Computed values

formula, space group, system, method, directionally averaged hole effective mass (harmonic mean) [m_e]
Pt2S3Se, No. 12, "two-dimensional crystal, 2L", OFR2, 0.995